Calculated properties

Formula  Case  Method  Remark  Magnitude of the in-plane cation–anion polar displacement at the film center [angstrom]  Absolute out-of-plane polar displacement of the cations with respect to the anions at mid-film [angstrom]
freestanding (100)-oriented nonpolar Pbcn HfO2 thin film with a thickness of 6 cation layers  indexed on a 4.9 × 5.7 × 5.2 Å cell, at -3% biaxial strain, bare  r2SCAN+rVV10  not checked against measurements; it may have no barrier to the lower form; only metastable  0.059  0.016